With DD-r2SCANH with spin-orbit coupling, we obtain for ordered Ga0.75Al0.25N (space group Pmn2_1) a theoretical E_g of 4.44 eV. As measured, Ga0.75Al0.25N (alloy) has an optical gap of 4.2 eV (film, nanostructure, 10 K, approximate absorption edge, waveguide layer in GaN quantum dot heterostructure, photoluminescence excitation).